Calculated properties

With rVV10, we obtain for SiCl2F3I (Cmce) a conduction-band effective mass of 1.33 mₑ. Calculations on Ba2SiS4 (Ama2) (on the lattice of Sr2SiS4) with DFT (PBEsol) yield a conduction-band effective mass of 0.85 mₑ. Calculations on ordered Ba0.5Ca0.5SnO3 (R32) with DFT (PBEsol) yield a conduction-band effective mass of 0.34 mₑ. Calculations on LiClF6 (R-3) with r2SCAN meta-GGA (remark: doubtful) yield a conduction-band effective mass of 4.85 mₑ. Calculations on Mg2Pb5S5Se2 (R3m) with HSE06 hybrid DFT yield a conduction-band effective mass of 0.31 mₑ. Calculations on Na2AuGaF6 (C2/m) with HSE06 hybrid DFT yield a conduction-band effective mass of 0.78 mₑ. Calculations on C3H9In (P42/n) (at 4.5 GPa) with HSE06+D3(BJ) yield a conduction-band effective mass of 0.77 mₑ. With r2SCAN meta-GGA, we obtain for HgBH5 (C2/c) a conduction-band effective mass of 0.35 mₑ. Calculations on AuAlSe2 (I-42d) with HSE06 hybrid DFT yield a conduction-band effective mass of 0.11 mₑ. Calculations on YHfNO2 (I212121) (at 20 GPa) with TASK yield a conduction-band effective mass of 0.57 mₑ. With r2SCAN+D3(BJ), we obtain for C2H6Zn (P21/c) (at 1 GPa) a conduction-band effective mass of 0.99 mₑ. With optB88-vdW, we obtain for Na3PSe4 (Pmn21) a conduction-band effective mass of 0.38 mₑ. Calculations on ZrMo2O8 (C2/m) (-0.8% uniaxial strain along [001]) with rev-vdW-DF2 yield a conduction-band effective mass of 1.00 mₑ. With vdW-DF, we obtain for In4Ga2Se5S (P3m1) (at 6 GPa) a conduction-band effective mass of 0.10 mₑ. With r2SCAN+D3(BJ)-ATM, we obtain for C2N2O6S2 (C2/c) (at 3 GPa) a conduction-band effective mass of 3.10 mₑ. Calculations on CdSc2S4 (R-3m) with HSE06+D3 yield a conduction-band effective mass of 0.88 mₑ.